Compound	Space group	Method	Result
CsTlSiTe2S	C2/m	r2SCAN+rVV10	conduction-band effective mass at 8° from the a axis 0.31 m_e; effective mass of electrons at an angle of 8° to the normal of the ab plane 0.71 m_e; b-axis electron effective mass 3.3 m_e
La2Pt3AgSn4	P-4m2	DFT-r2SCAN	average volume of lanthanum atoms by Bader partitioning 23.4 Å^3; average volume of platinum atoms by Bader partitioning 26.4 Å^3; average volume of silver atoms by Bader partitioning 20.8 Å^3; average volume of tin atoms by Bader partitioning 20.9 Å^3
Ac2Au3Al4Ge	P-4m2	DFT-r2SCAN	position of the reflectivity dip 600 nm; dip reflectance 48 %
CaMnIn4Se8	R3m	r2SCAN+rVV10	Fermi-level density of states 0.041 per eV per atom